Relaxed structures from a DFT study of interstitial O at the perfect basal screw dislocation in AlN (P63mc)

They can include metastable forms and reference structures, such as a clean host or a free molecule. Learned potentials proposed many of the starting structures, and made any amorphous part.

The defect in the perfect supercell (Al288N288O), relaxed in r2SCAN:
577
Lattice="16.144 -14.9349 0 16.144 14.9349 0 0 0 12.4276" pbc="T T T"
N 17.967 -12.658 0.042
N 19.766 -10.498 0.003
N 23.318 -8.067 0
Al 8.97 -7.484 -0.001
N 8.97 -5.584 0.001
N 25.116 -5.581 0
Al 7.177 -5.001 0.004
Al 23.324 -4.987 -0.001
N 7.17 -3.1 0.006
N 12.553 -3.087 0.001
N 23.326 -3.088 -0.001
N 28.705 -3.096 0.002
Al 3.655 -2.593 0.016
Al 8.965 -2.505 0.004
Al 14.349 -2.503 -0.001
Al 25.119 -2.502 -0.001
N 3.641 -0.719 0.035
N 8.962 -0.606 0.004
N 14.347 -0.602 0
N 19.734 -0.603 -0.001
Al 1.798 -0.511 0.015
Al 7.167 -0.017 0.007
Al 12.553 -0.016 0.002
Al 17.939 -0.017 -0.001
N 7.17 1.884 0.003
N 12.553 1.884 0.002
N 17.938 1.884 0
Al 3.641 2.547 0.007
Al 8.963 2.474 0.002
Al 14.347 2.471 0.001
Al 19.733 2.469 0
N 8.965 4.374 0.002
N 14.347 4.373 0.002
N 19.731 4.371 0.001
Al 7.171 4.967 0.001
Al 12.55 4.955 0.002
Al 17.937 4.957 0.002
Al 23.323 4.956 -0.001
N 12.549 6.853 0.002
N 17.937 6.862 0.003
N 23.322 6.854 0.001
Al 14.341 7.429 0.006
Al 19.734 7.441 0.004
Al 8.968 7.453 0.001
N 14.339 9.322 0.01
N 19.733 9.351 0.007
Al 12.552 9.936 0.004
Al 17.942 9.922 0.013
N 17.934 11.877 0.001
Al 14.355 12.417 0.002
N 15.257 -13.045 1.54
N 11.66 -10.558 1.546
Al 15.238 -9.939 1.548
N 15.238 -8.046 1.548
Al 17.043 -7.483 1.542
N 17.041 -5.577 1.549
Al 15.248 -4.99 1.55
Al 20.63 -4.99 1.55
N 27.822 -0.605 1.547
Al 26.024 -0.015 1.55
Al 31.431 -0.011 1.549
N 26.016 1.884 1.55
Al 27.808 2.477 1.546
Al 17.02 -12.388 1.595
N 17.027 -10.498 1.577
Al 20.636 -9.941 1.561
N 9.865 -8.071 1.553
N 20.634 -8.048 1.559
Al 11.658 -7.477 1.55
Al 22.426 -7.472 1.554
N 6.287 -5.599 1.558
N 11.658 -5.577 1.552
N 22.427 -5.573 1.553
Al 9.865 -4.993 1.555
Al 26.011 -4.992 1.555
N 4.5 -3.139 1.587
N 9.862 -3.093 1.557
N 15.247 -3.088 1.552
N 20.633 -3.089 1.551
N 26.016 -3.092 1.553
Al 6.285 -2.513 1.568
Al 11.656 -2.502 1.554
Al 17.041 -2.502 1.551
Al 22.427 -2.503 1.552
Al 27.809 -2.504 1.555
N 0.895 -0.719 1.622
N 6.281 -0.614 1.567
N 11.654 -0.602 1.555
N 17.04 -0.602 1.552
N 22.428 -0.603 1.552
Al 4.486 -0.029 1.569
Al 9.86 -0.016 1.557
Al 15.246 -0.016 1.553
Al 20.633 -0.017 1.552
N 4.493 1.874 1.554
N 9.861 1.884 1.556
N 15.246 1.885 1.554
N 20.631 1.884 1.553
Al 6.282 2.475 1.561
Al 11.655 2.47 1.556
Al 17.04 2.469 1.554
Al 22.426 2.47 1.552
N 6.28 4.377 1.558
N 11.655 4.37 1.556
N 17.04 4.37 1.554
N 22.423 4.37 1.553
Al 9.862 4.962 1.555
Al 15.245 4.954 1.557
Al 20.63 4.955 1.554
Al 26.011 4.963 1.55
N 9.864 6.862 1.555
N 15.247 6.855 1.559
N 20.63 6.857 1.556
Al 11.657 7.448 1.556
Al 17.04 7.441 1.559
Al 22.429 7.439 1.556
N 11.66 9.348 1.557
N 17.041 9.351 1.56
Al 15.231 9.91 1.561
Al 20.64 9.907 1.575
N 15.229 11.802 1.561
Al 17.015 12.342 1.623
N 17.931 -13.061 3.105
Al 14.35 -12.455 3.094
N 14.346 -10.554 3.097
N 19.73 -10.555 3.103
Al 12.555 -9.966 3.1
Al 17.941 -9.938 3.109
N 12.554 -8.065 3.103
N 23.321 -8.068 3.107
N 17.943 -8.045 3.107
Al 8.97 -7.484 3.107
Al 14.347 -7.468 3.102
Al 19.735 -7.463 3.109
N 8.97 -5.585 3.109
N 14.347 -5.57 3.105
N 19.735 -5.567 3.107
N 25.115 -5.581 3.108
Al 7.178 -5 3.113
Al 12.554 -4.987 3.105
Al 17.938 -4.987 3.102
Al 23.322 -4.989 3.107
N 7.177 -3.1 3.119
N 12.553 -3.088 3.108
N 17.939 -3.087 3.104
N 23.325 -3.089 3.106
N 28.702 -3.097 3.11
Al 3.592 -2.522 3.125
Al 8.969 -2.505 3.113
Al 14.348 -2.501 3.105
Al 19.734 -2.503 3.104
Al 25.119 -2.503 3.107
N 3.589 -0.62 3.123
N 8.966 -0.606 3.113
N 14.347 -0.601 3.107
N 19.734 -0.603 3.105
N 25.123 -0.603 3.103
N 30.508 -0.605 3.102
Al 1.798 -0.028 3.124
Al 7.173 -0.016 3.118
Al 12.552 -0.016 3.109
Al 17.939 -0.017 3.106
Al 23.327 -0.016 3.105
Al 28.714 -0.013 3.104
N 7.175 1.883 3.114
N 12.553 1.884 3.109
N 17.938 1.884 3.107
N 23.323 1.883 3.104
N 28.703 1.886 3.099
Al 3.582 2.475 3.1
Al 8.967 2.474 3.112
Al 14.347 2.469 3.108
Al 19.733 2.469 3.106
Al 25.117 2.472 3.102
N 8.968 4.374 3.11
N 14.347 4.369 3.109
N 19.731 4.37 3.108
N 25.114 4.372 3.103
Al 7.176 4.966 3.11
Al 12.552 4.957 3.109
Al 17.936 4.954 3.109
Al 23.321 4.957 3.107
N 12.553 6.857 3.109
N 17.936 6.855 3.11
N 23.321 6.856 3.11
Al 14.346 7.439 3.115
Al 19.734 7.432 3.115
Al 8.969 7.454 3.109
N 14.347 9.336 3.118
N 19.736 9.327 3.121
Al 12.555 9.937 3.112
Al 17.945 9.907 3.13
N 17.951 11.796 3.142
Al 14.348 12.429 3.114
N 15.246 -13.047 4.647
Al 17.04 -12.454 4.65
N 17.04 -10.551 4.65
Al 15.246 -9.961 4.647
N 11.657 -10.558 4.652
Al 20.627 -9.967 4.658
N 9.865 -8.071 4.659
N 15.247 -8.059 4.652
N 20.631 -8.065 4.658
Al 11.657 -7.477 4.656
Al 17.039 -7.464 4.654
Al 22.423 -7.478 4.66
N 6.279 -5.59 4.666
N 11.657 -5.577 4.658
N 17.039 -5.566 4.657
N 22.425 -5.577 4.66
Al 9.865 -4.992 4.662
Al 15.245 -4.982 4.657
Al 20.632 -4.984 4.659
Al 26.012 -4.992 4.662
N 4.486 -3.104 4.678
N 9.864 -3.092 4.666
N 15.246 -3.084 4.659
N 20.633 -3.085 4.659
N 26.015 -3.093 4.661
Al 6.278 -2.507 4.67
Al 11.657 -2.501 4.662
Al 17.041 -2.501 4.658
Al 22.427 -2.501 4.659
Al 27.808 -2.503 4.663
N 0.901 -0.612 4.684
N 6.274 -0.608 4.671
N 11.655 -0.602 4.663
N 17.041 -0.601 4.659
N 22.429 -0.602 4.659
N 27.814 -0.604 4.659
Al 4.48 -0.015 4.676
Al 9.861 -0.015 4.667
Al 15.246 -0.017 4.66
Al 20.633 -0.017 4.659
Al 26.019 -0.015 4.658
Al 31.397 -0.014 4.664
N 4.479 1.885 4.66
N 9.862 1.884 4.665
N 15.245 1.883 4.661
N 20.631 1.883 4.659
N 26.012 1.885 4.655
Al 6.273 2.475 4.664
Al 11.656 2.471 4.663
Al 17.04 2.467 4.661
Al 22.425 2.469 4.658
Al 27.804 2.477 4.651
N 6.277 4.376 4.662
N 11.656 4.371 4.663
N 17.039 4.367 4.661
N 22.423 4.368 4.659
Al 9.863 4.962 4.663
Al 15.244 4.953 4.663
Al 20.63 4.953 4.663
Al 26.009 4.964 4.656
N 9.865 6.862 4.662
N 15.245 6.852 4.666
N 20.631 6.851 4.666
Al 11.658 7.449 4.663
Al 17.038 7.436 4.668
Al 22.423 7.445 4.663
N 11.66 9.349 4.664
N 17.037 9.333 4.673
Al 15.246 9.933 4.667
Al 20.631 9.931 4.672
N 15.249 11.834 4.666
Al 17.043 12.424 4.679
N 17.934 -13.045 6.191
Al 14.343 -12.45 6.194
N 19.729 -10.554 6.211
N 14.344 -10.549 6.196
Al 12.552 -9.963 6.204
Al 17.937 -9.951 6.197
N 12.553 -8.063 6.208
N 17.939 -8.053 6.202
N 23.32 -8.069 6.213
Al 8.968 -7.482 6.212
Al 14.347 -7.47 6.204
Al 19.733 -7.471 6.209
N 8.968 -5.583 6.215
N 14.347 -5.571 6.208
N 19.734 -5.571 6.211
N 25.115 -5.581 6.215
Al 7.176 -4.996 6.218
Al 12.554 -4.987 6.211
Al 17.939 -4.983 6.21
Al 23.322 -4.989 6.213
N 7.173 -3.096 6.223
N 12.554 -3.087 6.215
N 17.94 -3.084 6.212
N 23.324 -3.09 6.213
N 28.706 -3.095 6.216
Al 3.587 -2.506 6.227
Al 8.966 -2.503 6.219
Al 14.348 -2.5 6.213
Al 19.735 -2.5 6.213
Al 25.118 -2.503 6.214
N 3.584 -0.606 6.234
N 8.961 -0.604 6.22
N 14.347 -0.601 6.215
N 19.735 -0.601 6.213
N 25.122 -0.604 6.213
N 30.505 -0.603 6.224
Al 1.791 -0.007 6.242
Al 7.165 -0.015 6.226
Al 12.552 -0.016 6.216
Al 17.939 -0.017 6.214
Al 23.326 -0.016 6.213
Al 28.709 -0.011 6.215
N 7.169 1.885 6.219
N 12.553 1.883 6.216
N 17.938 1.883 6.214
N 23.321 1.883 6.211
N 28.697 1.889 6.203
Al 3.582 2.479 6.215
Al 8.963 2.474 6.217
Al 14.347 2.468 6.215
Al 19.733 2.466 6.214
Al 25.113 2.473 6.208
N 8.966 4.374 6.216
N 14.346 4.366 6.215
N 19.732 4.364 6.214
N 25.111 4.373 6.208
Al 17.939 4.949 6.215
Al 7.173 4.966 6.215
Al 12.553 4.958 6.216
Al 23.319 4.959 6.212
N 17.94 6.847 6.216
N 12.555 6.859 6.216
N 23.32 6.859 6.215
Al 14.347 7.445 6.217
Al 19.732 7.44 6.217
Al 8.968 7.454 6.215
N 14.349 9.346 6.219
N 19.73 9.342 6.222
Al 12.557 9.94 6.216
Al 17.936 9.932 6.221
N 17.937 11.835 6.228
Al 14.356 12.432 6.222
N 15.236 -13.032 7.743
Al 17.026 -12.422 7.717
N 17.029 -10.526 7.735
Al 15.238 -9.946 7.747
N 11.652 -10.554 7.754
Al 20.627 -9.96 7.764
N 9.863 -8.069 7.764
N 20.63 -8.06 7.761
N 15.242 -8.049 7.756
Al 11.655 -7.474 7.761
Al 17.039 -7.467 7.756
Al 22.423 -7.476 7.766
N 6.279 -5.589 7.77
N 11.656 -5.575 7.764
N 17.04 -5.568 7.761
N 22.425 -5.576 7.766
Al 9.864 -4.991 7.768
Al 15.245 -4.985 7.763
Al 20.631 -4.985 7.765
Al 26.011 -4.992 7.767
N 4.484 -3.099 7.778
N 9.863 -3.091 7.771
N 15.246 -3.085 7.766
N 20.633 -3.086 7.766
N 26.015 -3.092 7.767
Al 6.276 -2.505 7.775
Al 11.656 -2.502 7.768
Al 17.041 -2.502 7.766
Al 22.427 -2.501 7.766
Al 27.809 -2.501 7.768
N 0.911 -0.589 7.821
N 6.263 -0.606 7.782
N 11.653 -0.602 7.77
N 17.041 -0.601 7.767
N 22.428 -0.602 7.767
N 27.818 -0.603 7.771
Al 4.467 -0.012 7.794
Al 9.859 -0.015 7.773
Al 15.246 -0.016 7.768
Al 20.633 -0.017 7.768
Al 26.02 -0.014 7.767
Al 31.401 0.001 7.782
N 4.48 1.887 7.773
N 9.86 1.884 7.771
N 15.246 1.884 7.769
N 20.631 1.883 7.768
N 26.005 1.885 7.76
Al 6.272 2.477 7.771
Al 11.654 2.471 7.769
Al 17.04 2.468 7.768
Al 22.426 2.469 7.766
Al 27.794 2.48 7.753
N 6.276 4.378 7.767
N 11.656 4.37 7.768
N 17.04 4.368 7.769
N 22.424 4.368 7.766
Al 9.863 4.962 7.769
Al 15.244 4.95 7.767
Al 20.631 4.951 7.766
Al 26.006 4.966 7.761
N 15.244 6.847 7.766
N 20.632 6.849 7.766
N 9.864 6.862 7.768
Al 11.657 7.449 7.769
Al 17.036 7.43 7.763
Al 22.424 7.445 7.768
N 17.034 9.324 7.762
N 11.659 9.35 7.768
Al 15.247 9.935 7.771
Al 20.632 9.933 7.77
N 15.254 11.839 7.779
Al 17.047 12.441 7.778
N 17.929 -12.985 9.228
Al 14.315 -12.423 9.279
N 14.33 -10.527 9.29
N 19.731 -10.536 9.319
Al 12.543 -9.955 9.307
Al 17.929 -9.947 9.294
N 12.547 -8.057 9.314
N 23.32 -8.067 9.319
N 17.94 -8.047 9.304
Al 8.969 -7.483 9.319
Al 14.343 -7.468 9.311
Al 19.732 -7.467 9.313
N 8.969 -5.583 9.321
N 14.346 -5.569 9.315
N 19.734 -5.569 9.316
N 25.116 -5.58 9.321
Al 7.177 -4.998 9.323
Al 12.553 -4.987 9.319
Al 17.937 -4.989 9.318
Al 23.322 -4.988 9.32
N 7.174 -3.098 9.326
N 12.553 -3.087 9.322
N 17.939 -3.088 9.319
N 23.325 -3.089 9.32
N 28.705 -3.093 9.32
Al 3.584 -2.518 9.33
Al 8.966 -2.503 9.324
Al 14.348 -2.502 9.32
Al 19.734 -2.503 9.32
Al 25.119 -2.502 9.321
N 8.96 -0.604 9.326
N 14.347 -0.602 9.322
N 19.734 -0.603 9.32
N 25.123 -0.603 9.321
Al 7.164 -0.014 9.332
Al 12.552 -0.016 9.323
Al 17.939 -0.017 9.321
Al 23.327 -0.016 9.32
Al 28.723 -0.005 9.326
N 7.169 1.885 9.325
N 12.553 1.884 9.323
N 17.939 1.884 9.322
N 23.323 1.883 9.32
N 28.681 1.892 9.3
Al 3.573 2.501 9.317
Al 8.963 2.474 9.324
Al 14.347 2.469 9.323
Al 19.733 2.47 9.321
Al 25.117 2.473 9.318
N 8.966 4.374 9.322
N 14.347 4.37 9.323
N 19.732 4.371 9.322
N 25.114 4.373 9.317
Al 7.173 4.967 9.32
Al 12.55 4.955 9.322
Al 17.937 4.955 9.323
Al 23.321 4.957 9.319
N 12.551 6.854 9.322
N 17.936 6.858 9.324
N 23.32 6.857 9.32
Al 14.343 7.433 9.316
Al 19.738 7.427 9.32
Al 8.969 7.454 9.321
N 14.342 9.328 9.313
N 19.742 9.32 9.319
Al 12.555 9.94 9.319
Al 17.953 9.884 9.297
N 17.957 11.77 9.293
Al 14.351 12.442 9.329
N 3.556 -0.612 9.363
N 30.529 -0.588 9.356
Al 1.798 0.063 9.399
O 16.945 13.996 10.715
N 15.172 -12.987 10.817
Al 17.003 -12.428 10.806
N 17.01 -10.505 10.818
Al 15.23 -9.947 10.85
Al 17.002 12.195 10.812
N 11.66 -10.555 10.867
Al 20.634 -9.941 10.867
N 9.864 -8.071 10.872
N 15.233 -8.047 10.865
N 20.633 -8.047 10.865
Al 11.656 -7.474 10.87
Al 17.039 -7.486 10.868
Al 22.425 -7.471 10.873
N 6.286 -5.598 10.878
N 11.657 -5.575 10.873
N 17.04 -5.578 10.87
N 22.427 -5.573 10.874
Al 9.864 -4.992 10.875
Al 15.247 -4.99 10.87
Al 20.63 -4.991 10.873
Al 26.012 -4.992 10.874
N 4.495 -3.133 10.866
N 9.861 -3.092 10.877
N 15.246 -3.088 10.873
N 20.632 -3.09 10.873
N 26.017 -3.092 10.874
Al 6.28 -2.506 10.877
Al 11.656 -2.502 10.875
Al 17.041 -2.503 10.873
Al 22.426 -2.503 10.873
Al 27.81 -2.502 10.875
N 6.262 -0.605 10.883
N 11.654 -0.602 10.876
N 17.04 -0.602 10.874
N 22.428 -0.603 10.873
N 27.821 -0.602 10.876
Al 4.457 -0.011 10.91
Al 9.859 -0.015 10.878
Al 15.246 -0.016 10.875
Al 20.632 -0.016 10.874
Al 26.024 -0.013 10.874
Al 31.45 0.06 10.914
N 4.472 1.889 10.88
N 9.86 1.884 10.877
N 15.246 1.884 10.876
N 20.631 1.884 10.874
N 26.015 1.886 10.871
Al 6.272 2.477 10.875
Al 11.654 2.47 10.876
Al 17.04 2.47 10.875
Al 22.426 2.47 10.873
Al 27.809 2.478 10.867
N 6.278 4.378 10.872
N 11.654 4.369 10.876
N 17.04 4.371 10.876
N 22.424 4.37 10.873
Al 9.861 4.962 10.876
Al 15.245 4.956 10.875
Al 20.631 4.954 10.876
Al 26.011 4.963 10.871
N 9.864 6.863 10.875
N 15.246 6.86 10.876
N 20.631 6.855 10.88
Al 11.657 7.448 10.875
Al 17.04 7.443 10.878
Al 22.428 7.439 10.876
N 11.662 9.35 10.875
N 17.04 9.362 10.879
Al 15.213 9.886 10.876
Al 20.639 9.91 10.867
N 15.208 11.771 10.876
N 1.4 1.02 11.739
Al 14.354 -12.434 12.409
N 14.349 -10.537 12.42
Al 12.555 -9.961 12.421
Al 17.926 -10.008 12.402
N 12.55 -8.062 12.423
N 17.935 -8.078 12.418
Al 14.344 -7.467 12.42
Al 19.726 -7.485 12.425
N 14.346 -5.569 12.424
N 19.732 -5.579 12.426
Al 12.554 -4.987 12.426
Al 17.938 -4.992 12.423
N 17.939 -3.09 12.426
Al 19.733 -2.503 12.426
N 25.123 -0.603 12.426
N 30.544 -0.612 12.421
Al 23.327 -0.016 12.426
Al 28.73 -0.012 12.424
N 23.324 1.884 12.426
N 28.708 1.887 12.424
Al 25.118 2.472 12.424
N 25.115 4.372 12.425
